Calculations on a freestanding sheet of diantimony tritelluride (space group P-3m1) (3 ML) with PET-OMAD-S+D3(BJ) (machine-learned potential) yield a cleavage energy of 0.71 J/m2.

Calculations on a freestanding sheet of ZrSe<sub>5</sub> (space group Cmcm) (2 ML) with r2SCAN+D3(BJ) yield a cleavage energy of 0.28 J/m2.

Calculations on a freestanding sheet of InSbS<sub>4</sub> (space group P2/m) (3 ML) with r2SCAN+rVV10 yield a cleavage energy of 0.29 J/m2.

With PET-OMat-S+D3(BJ) (machine-learned potential), we obtain for a freestanding sheet of In<sub>3</sub>GaSe<sub>3</sub>S (space group Pmc2<sub>1</sub>) (1-layer slab) a cleavage energy of 0.30 J/m2.

Calculations on a freestanding sheet of AsP (space group P2<sub>1</sub>/m) (2 ML) with r2SCAN+D3(BJ) yield a cleavage energy of 0.31 J/m2.

Calculations on a freestanding sheet of Ta<sub>2</sub>Mo<sub>3</sub>S<sub>5</sub>Se<sub>5</sub> (space group Cm) (1-layer slab) with rVV10 yield a cleavage energy of 0.49 J/m2.

Calculations on a freestanding sheet of Bi<sub>2</sub>PoSe<sub>2</sub> (space group R3m) (2 ML) with r2SCAN+D3(BJ) yield a cleavage energy of 0.47 J/m2.

With r2SCAN+D3(BJ), we obtain for a freestanding sheet of kermesite (antimony oxysulfide) (2 ML) a cleavage energy of 0.42 J/m2.